{"compound": "Zr3GeN2", "space_group": "P63/mmc", "system": "interstitial P", "method": "DFT (r2SCAN)", "remark": "with the framework broken", "binding energy of one added P atom [eV]": -0.80}
{"compound": "MoW", "space_group": "No. 227", "system": "P interstitial (Pᵢ)", "method": "DFT (r2SCAN)", "remark": "sensitive to the k-mesh", "binding energy of one added P atom [eV]": -4.61}
{"compound": "Hf₅Si₃N", "space_group": "No. 193", "system": "P interstitial (Pᵢ)", "method": "DFT (r2SCAN)", "remark": "with one N atom pushed out of its site, with the framework broken", "binding energy of one added P atom [eV]": -1.96}
{"compound": "YGdO₂", "space_group": "No. 194", "system": "P interstitial (Pᵢ)", "method": "DFT (r2SCAN)", "binding energy of one added P atom [eV]": 0.01, "volume that one added P atom takes up [Å³]": 8.4, "change of the cell's net moment with one P atom added [μB]": 0.32}
{"compound": "MgSnN2", "space_group": "Pna21", "system": "interstitial P", "method": "DFT (r2SCAN)", "binding energy of one added P atom [eV]": -4.07, "volume that one added P atom takes up [Å³]": 24.9, "change of the cell's net moment with one P atom added [μB]": 1}
{"compound": "Ru₇B₃", "space_group": "No. 186", "system": "P interstitial (Pᵢ)", "method": "DFT (LDA)", "binding energy of one added P atom [eV]": -1.47, "volume that one added P atom takes up [Å³]": 14.0, "change of the cell's net moment with one P atom added [μB]": 0.00}
{"compound": "Hf8C4N", "space_group": "R-3m", "system": "interstitial P", "method": "DFT (r2SCAN)", "binding energy of one added P atom [eV]": 2.45, "volume that one added P atom takes up [Å³]": 17.4, "change of the cell's net moment with one P atom added [μB]": 0.00}
{"compound": "alpha-diplatinum silicide", "system": "P interstitial (Pᵢ)", "method": "DFT (r2SCAN)", "remark": "with the framework broken", "binding energy of one added P atom [eV]": -2.84}